We ran PBEsol on La2AuNi2 in Immm and found that its polycrystalline longitudinal sound velocity is 3.330 km/s, its aggregate shear-wave velocity V_S is 1.247 km/s and its Debye characteristic temperature from elastic data is 155.1 K.
When CoIr3Sb4Te4 in R3 is calculated with PBEsol, the polycrystalline longitudinal sound velocity is 4.761 km/s, the aggregate shear-wave velocity V_S is 2.788 km/s and the Debye characteristic temperature from elastic data is 331.9 K.
We ran AM05 on CsNa2Bi in Fm-3m and found that its polycrystalline longitudinal sound velocity is 2.347 km/s, its aggregate shear-wave velocity V_S is 1.300 km/s and its Debye characteristic temperature from elastic data is 132.5 K.
When NiPtTe10 in C2/m is calculated with PBEsol, the polycrystalline longitudinal sound velocity is 3.130 km/s, the aggregate shear-wave velocity V_S is 1.750 km/s and the Debye characteristic temperature from elastic data is 192.1 K.